DFT results

Within r2SCAN+rVV10, Y2GeCl2 in R-3m is found to have a density of 4.06 g/cm³, an energy above competing phases of -39 meV/atom and a cohesive energy of 5.03 eV/atom.

cubic intermetallic LaEuAl4 in F-43m was studied in r²SCAN, where its volume equals 22.0 Å³/atom.

tetragonal BeO7Si2Sr2 in P-421m was studied in r²SCAN, where its theoretical band gap equals 5.71 eV.

Within r²SCAN, orthorhombic Mg2ZnO3 (magnesium zinc oxide) in Immm is found to have a density of 4.75 g/cm³, an energy above competing phases of 30 meV/atom and a cohesive energy of 4.73 eV/atom.